First-principles data

According to DFT (r2SCAN), silver at the sodium position (site 1 of 2) in rhombohedral Na<sub>2</sub>TlSbI<sub>6</sub> (No. 146) (sublattice concentration 1/8) has an energy of substitution of 2.45 eV.
According to hybrid DFT (HSE06), antimony at the selenium position in a sheet of HgTeSe<sub>2</sub> (sublattice concentration 1/24) has an energy of substitution of 0.95 eV.
At the DFT (PBEsol) level, Cd substituting for Tl in BaTlAs (P3m1) (1 in 9) shows an energy of substitution of 0.40 eV.
At the DFT (r2SCAN) level, hydrogen at the nitrogen position in tetragonal Ca<sub>4</sub>Pd<sub>2</sub>N (No. 139) (sublattice concentration 1/5) shows an energy of substitution of 0.81 eV.